Relaxed structures from a DFT study of the reaction H2(g) + Cl* → H* + HCl(g) (exchange with a surface group; the molecule's H atom bonds to the surface group's Cl atom, and the rest of the molecule stays on the surface) at a surface Ga atom on otherwise clean GaP(001)-2×4 with mixed dimers; a neighbouring P bears H

They can include metastable forms, forms that only their symmetry keeps from distorting, and reference structures, such as a clean host or a free molecule. Many lattices were held, and may come from another functional. Learned potentials proposed many of the starting structures, and made any amorphous part.

A slab (1 Cl, 50 Ga, 27 H and 50 P atoms), relaxed in r2SCAN+rVV10 with the first 56 atoms held:
128
Lattice="15.3776 0 0 0 15.3776 0 0 0 30" pbc="T T F"
H 0.835 0 6
H 3.01 0 6
H 6.854 0 6
H 8.524 0 6
H 10.698 0 6
H 14.543 0 6
H 3.01 3.844 6
H 4.679 3.844 6
H 6.854 3.844 6
H 10.698 3.844 6
H 12.368 3.844 6
H 14.543 3.844 6
H 0.835 7.689 6
H 3.01 7.689 6
H 6.854 7.689 6
H 8.524 7.689 6
H 10.698 7.689 6
H 14.543 7.689 6
H 3.01 11.533 6
H 4.679 11.533 6
H 6.854 11.533 6
H 10.698 11.533 6
H 12.368 11.533 6
H 14.543 11.533 6
P 1.922 0 6.929
P 5.767 0 6.929
P 9.611 0 6.929
P 13.455 0 6.929
P 1.922 3.844 6.929
P 5.767 3.844 6.929
P 9.611 3.844 6.929
P 13.455 3.844 6.929
P 1.922 7.689 6.929
P 5.767 7.689 6.929
P 9.611 7.689 6.929
P 13.455 7.689 6.929
P 1.922 11.533 6.929
P 5.767 11.533 6.929
P 9.611 11.533 6.929
P 13.455 11.533 6.929
Ga 1.922 1.922 8.288
Ga 5.767 1.922 8.288
Ga 9.611 1.922 8.288
Ga 13.455 1.922 8.288
Ga 1.922 5.767 8.288
Ga 5.767 5.767 8.288
Ga 9.611 5.767 8.288
Ga 13.455 5.767 8.288
Ga 1.922 9.611 8.288
Ga 5.767 9.611 8.288
Ga 9.611 9.611 8.288
Ga 13.455 9.611 8.288
Ga 1.922 13.455 8.288
Ga 5.767 13.455 8.288
Ga 9.611 13.455 8.288
Ga 13.455 13.455 8.288
P 3.85 1.916 9.619
P 11.561 1.916 9.619
P 7.705 1.971 9.626
P 7.705 5.717 9.602
P 3.851 5.771 9.628
P 11.56 5.773 9.628
P 3.85 9.597 9.622
P 11.561 9.593 9.623
P 7.705 9.657 9.627
P 7.704 13.407 9.601
P 3.849 13.468 9.624
P 11.562 13.472 9.625
P 0.02 1.959 9.73
P 0.021 5.737 9.741
P 0.021 9.642 9.73
P 0.02 13.429 9.738
Ga 7.736 7.673 10.888
Ga 7.735 15.365 10.886
Ga 3.908 0.009 10.951
Ga 11.66 0.014 10.955
Ga 3.912 3.836 11.002
Ga 11.531 3.836 10.997
Ga 7.764 3.86 11.029
Ga 3.92 7.686 10.955
Ga 11.646 7.684 10.963
Ga 3.916 11.53 10.98
Ga 7.765 11.548 11.022
Ga 11.529 11.53 10.974
Ga 0.041 0.012 11.121
Ga 0.046 7.697 11.124
Ga 0.079 3.842 11.203
Ga 0.081 11.529 11.183
P 5.846 7.628 12.234
P 9.669 7.627 12.197
P 5.836 15.337 12.229
P 9.68 15.341 12.185
P 5.855 3.878 12.374
P 9.629 3.883 12.407
P 5.855 11.584 12.36
P 9.634 11.58 12.393
P 2.058 0.04 12.504
P 13.394 3.826 12.533
P 2.063 7.688 12.508
P 13.403 11.519 12.52
P 13.458 0.043 12.555
P 2.087 3.828 12.581
P 13.456 7.689 12.558
P 2.082 11.521 12.568
Ga 3.122 13.502 13.407
Ga 12.383 13.491 13.404
Ga 3.245 1.907 13.539
Ga 12.238 1.919 13.548
Ga 3.174 5.779 13.465
Ga 12.331 5.769 13.461
Ga 3.179 9.573 13.474
Ga 12.316 9.585 13.479
Ga 9.545 1.843 13.609
Ga 5.925 1.857 13.62
Ga 9.714 9.535 13.563
Ga 5.781 9.554 13.564
Ga 5.723 5.818 13.832
Ga 9.787 5.839 13.83
Ga 5.629 13.518 13.81
Ga 9.877 13.535 13.79
Ga 7.754 14.493 14.729
P 7.748 8.971 14.861
P 7.745 1.451 15.118
Ga 7.754 6.472 15.161
H 7.763 9.627 16.114
H 4.891 3.648 16.507
H 5.518 3.973 16.749
Cl 7.728 6.225 17.343

A slab (50 Ga, 26 H and 50 P atoms), relaxed in r2SCAN+rVV10 with the first 56 atoms held:
126
Lattice="15.3776 0 0 0 15.3776 0 0 0 30" pbc="T T F"
H 0.835 0 6
H 3.01 0 6
H 6.854 0 6
H 8.524 0 6
H 10.698 0 6
H 14.543 0 6
H 3.01 3.844 6
H 4.679 3.844 6
H 6.854 3.844 6
H 10.698 3.844 6
H 12.368 3.844 6
H 14.543 3.844 6
H 0.835 7.689 6
H 3.01 7.689 6
H 6.854 7.689 6
H 8.524 7.689 6
H 10.698 7.689 6
H 14.543 7.689 6
H 3.01 11.533 6
H 4.679 11.533 6
H 6.854 11.533 6
H 10.698 11.533 6
H 12.368 11.533 6
H 14.543 11.533 6
P 1.922 0 6.929
P 5.767 0 6.929
P 9.611 0 6.929
P 13.455 0 6.929
P 1.922 3.844 6.929
P 5.767 3.844 6.929
P 9.611 3.844 6.929
P 13.455 3.844 6.929
P 1.922 7.689 6.929
P 5.767 7.689 6.929
P 9.611 7.689 6.929
P 13.455 7.689 6.929
P 1.922 11.533 6.929
P 5.767 11.533 6.929
P 9.611 11.533 6.929
P 13.455 11.533 6.929
Ga 1.922 1.922 8.288
Ga 5.767 1.922 8.288
Ga 9.611 1.922 8.288
Ga 13.455 1.922 8.288
Ga 1.922 5.767 8.288
Ga 5.767 5.767 8.288
Ga 9.611 5.767 8.288
Ga 13.455 5.767 8.288
Ga 1.922 9.611 8.288
Ga 5.767 9.611 8.288
Ga 9.611 9.611 8.288
Ga 13.455 9.611 8.288
Ga 1.922 13.455 8.288
Ga 5.767 13.455 8.288
Ga 9.611 13.455 8.288
Ga 13.455 13.455 8.288
P 3.85 1.92 9.62
P 11.56 1.918 9.619
P 7.705 1.972 9.623
P 7.704 5.716 9.601
P 3.851 5.771 9.627
P 11.56 5.772 9.627
P 3.85 9.596 9.622
P 11.561 9.592 9.622
P 7.705 9.655 9.626
P 7.704 13.405 9.601
P 3.849 13.467 9.625
P 11.562 13.472 9.625
P 0.02 1.962 9.732
P 0.021 5.735 9.743
P 0.02 9.641 9.73
P 0.019 13.429 9.739
Ga 3.905 0.011 10.948
Ga 7.734 7.671 10.888
Ga 7.736 15.366 10.88
Ga 11.659 0.015 10.953
Ga 3.913 3.84 11.006
Ga 11.531 3.839 11
Ga 7.764 3.86 11.028
Ga 3.917 7.684 10.957
Ga 11.649 7.683 10.961
Ga 3.915 11.528 10.98
Ga 7.765 11.545 11.02
Ga 11.529 11.527 10.971
Ga 0.039 0.014 11.119
Ga 0.047 7.695 11.125
Ga 0.079 3.842 11.213
Ga 0.078 11.529 11.182
P 5.844 7.623 12.234
P 9.671 7.625 12.19
P 5.836 15.341 12.221
P 9.678 15.343 12.182
P 5.859 3.885 12.376
P 9.627 3.887 12.409
P 5.855 11.576 12.357
P 9.633 11.577 12.39
P 2.056 0.042 12.504
P 13.39 3.83 12.539
P 2.064 7.68 12.511
P 13.402 11.516 12.52
P 13.456 0.044 12.554
P 2.093 3.835 12.588
P 13.455 7.682 12.558
P 2.08 11.521 12.567
Ga 3.119 13.502 13.401
Ga 12.382 13.49 13.399
Ga 3.246 1.91 13.535
Ga 12.238 1.92 13.542
Ga 3.205 5.78 13.479
Ga 12.302 5.769 13.472
Ga 3.176 9.569 13.468
Ga 12.318 9.577 13.476
Ga 9.549 1.845 13.607
Ga 5.924 1.858 13.616
Ga 5.78 9.546 13.566
Ga 9.716 9.529 13.556
Ga 5.776 5.829 13.844
Ga 9.733 5.849 13.835
Ga 5.626 13.515 13.79
Ga 9.874 13.534 13.784
Ga 7.746 14.489 14.713
P 7.75 8.958 14.862
P 7.743 1.446 15.112
Ga 7.757 6.482 15.254
H 7.766 9.675 16.083
H 7.764 6.34 16.805
